DFT results

CaAg2SiSe4 (I222) by PBEsol -> lowest zone-center optical phonon frequency (negative if imaginary) 25.68 1/cm
AlFeMnTi (No. 216) by MACE-MPA-0 (machine-learned potential) -> lowest zone-center optical phonon frequency (negative if imaginary) 205.2 1/cm